DFT results

compound; space group; case; functional; remark; result; experiment
magnesium telluride MgTe; Fm-3m; uniaxially strained by -0.5% along [001]; M11; -; "calculated smallest direct gap 7.818 eV; median energy of the optical transitions 10.38 eV"; unstrained MgTe (zincblende, F-43m): band gap 3.4 eV (direct, low temperature)
samarium tin oxide SmSnO; P4/nmm; lattice parameters set to LuSnO values; PBEsol+SOC; -; calculated band gap 0.0 eV; -
PdPtB; Fdd2; -; PET-MAD-S 1.6 (machine-learned potential); -; "transverse speed of sound in a polycrystal 1.713 km/s; elastic Debye temperature 245.6 K"; -
Na2MoF6; P-31m; +0.75% biaxial strain in the (10-10) plane; DFT-PBEsol; -; volume 14 Å³ per atom; -
titanium vanadium chromium nitride Ti3VCrN5; R3m; -; DFT (r2SCAN); "doubtful; without LO-TO splitting"; highest zone-center phonon frequency 642 cm⁻¹; -
NaLa2TaO6; P21/c; +0.8% biaxial strain in the (100) plane; hybrid DFT (HSE06); -; calculated band gap 5.6 eV; -
copper nickel oxide CuNiO2; Pmmm; uniaxially strained by +1% along [010]; DFT (r2SCAN); -; "longest distance from Ni to its first shell of neighbours 1.891 Å; mean transverse strain -0.223 %"; -
Mo1 Se4 Te2 W2; P3m1; biaxial ε∥ = +0.75%, (0001) plane; DFT (LDA); -; calculated smallest direct gap 1.001 eV; -